Calculated properties

CaHfAsBr (Pmm2) by r2SCAN => average DOS within approximately ±0.2 eV of the Fermi level 0.615 states/eV per atom, ⟨v_F⟩ 5.613 10⁵ m/s
Cr2SbP2 (P6_3/mmc) by rev-vdW-DF2 => average DOS within approximately ±0.2 eV of the Fermi level 1.010 states/eV per atom
Li2PdSb (F-43m) by r2SCAN => average DOS within approximately ±0.2 eV of the Fermi level 0.309 states/eV per atom, ⟨v_F⟩ 8.185 10⁵ m/s
Pt2SbAs (P-6m2), (0001) biaxial strain, ε = -1% by r2SCAN (remark: doubtful: the average over energy may be far from the value at the Fermi level itself, and can even change the other way) => average DOS within approximately ±0.2 eV of the Fermi level 0.468 states/eV per atom
LaTe (Fm-3m), on the lattice of CeTe by LDA => average DOS within approximately ±0.2 eV of the Fermi level 0.525 states/eV per atom, ⟨v_F⟩ 8.791 10⁵ m/s
ZrTi4N5 (Immm) by r²SCAN+rVV10 => average DOS within approximately ±0.2 eV of the Fermi level 0.387 states/eV per atom
inverse perovskite Sc3InN by PBE => average DOS within approximately ±0.2 eV of the Fermi level 0.471 states/eV per atom
GeCSi6 (Cm) by r2SCAN => average DOS within approximately ±0.2 eV of the Fermi level 0.028 states/eV per atom
D022 HfAl3 (I4/mmm) by WC => average DOS within approximately ±0.2 eV of the Fermi level 0.323 states/eV per atom, ⟨v_F⟩ 6.561 10⁵ m/s
Ti3Cr2N5 (C2/m), (010) biaxial strain, ε = +1.6% by r2SCAN => average DOS within approximately ±0.2 eV of the Fermi level 0.332 states/eV per atom, degree of spin polarisation around E_F -12.78 %, largest atomic spin magnetic moment 2.560 μ_B
TiW (Pm-3m), +1% biaxial strain in the (001) plane by PBEsol => average DOS within approximately ±0.2 eV of the Fermi level 1.632 states/eV per atom, ⟨v_F⟩ 4.517 10⁵ m/s, E_strain 2.210 meV per atom, ⟨σ_∥⟩ (tension positive) 1.892 GPa
yttrium monotelluride (P-6m2), +2.25% biaxial strain in (0001), no Poisson relaxation by SCAN => average DOS within approximately ±0.2 eV of the Fermi level 1.342 states/eV per atom, ⟨v_F⟩ 2.745 10⁵ m/s, E_strain 11.02 meV per atom, ⟨σ_∥⟩ (tension positive) 2.804 GPa
La2ScRuO6 (Fm-3m) by PBE => average DOS within approximately ±0.2 eV of the Fermi level 0.323 states/eV per atom, degree of spin polarisation around E_F -74.27 %, largest atomic spin magnetic moment 0.798 μ_B
Ti4C3N (Pm-3m) by LDA (VWN) => average DOS within approximately ±0.2 eV of the Fermi level 0.225 states/eV per atom
Ge7C (P-43m) by r2SCAN => average DOS within approximately ±0.2 eV of the Fermi level 0.076 states/eV per atom
In5N2P3 (Cm), -3% biaxial strain in (11-20), no Poisson relaxation by PBEsol => average DOS within approximately ±0.2 eV of the Fermi level 0.081 states/eV per atom, E_strain 24.54 meV per atom, ⟨σ_∥⟩ (tension positive) -6.615 GPa